DFT results

A neutral Nb vacancy defect in NbMoCN [P3m1] (pure-element reservoirs, 36-atom supercell) was studied in PBEsol, where its defect formation energy equals 2.38 eV. A neutral Sn-on-Ge antisite (site 3 of 5) in ordered Sn<sub>0.375</sub>Ge<sub>0.625</sub> [P3m1] (in the tin-rich limit, using a cell of 32 atoms) was studied in PET-OMat-S+D3(BJ) (machine-learned potential), where its defect formation energy equals 0.29 eV. A neutral Te vacancy defect (site 5 of 6) in InSb<sub>3</sub>Te<sub>6</sub> [Cm] (pure-element reservoirs, 30-atom supercell) was studied in PBE+D3(BJ), where its defect formation energy equals 1.59 eV. Within PBEsol, neutral O in an interstitial position in Cu<sub>2</sub>GaBSe<sub>4</sub> [I-4] (pure-element reservoirs, 32-atom supercell) is found to have a defect formation energy of -1.24 eV. Within LDA, a neutral Cd interstitial in hexagonal H<sub>2</sub>CdO<sub>2</sub> (45-atom supercell, +1% in-plane biaxial strain, (0001)-oriented in the ordered crystal's frame, pure-element reservoirs) (remark: doubtful: it includes the strain energy of another functional's geometry) is found to have a defect formation energy of 1.03 eV. Within PBEsol, a neutral Se vacancy (next to 3 Sb) in a sheet of InSbSe3 (35-atom cell, from the pure elements) is found to have a defect formation energy of 1.44 eV. A neutral O interstitial in ZrTiN2 [P-6m2] (36-atom cell, from the pure elements) was studied in MACE-MPA-0 (machine-learned potential), where its defect formation energy equals 0.12 eV. A neutral Sn-on-Si antisite (site 1 of 2) in ordered Sn<sub>0.25</sub>Ge<sub>0.25</sub>Si<sub>0.5</sub>O<sub>2</sub> [Cmm2] (pure-element reservoirs, 24-atom supercell) was studied in RPBE+D3 (remark: doubtful: it includes the strain energy of another functional's geometry), where its defect formation energy equals 4.53 eV.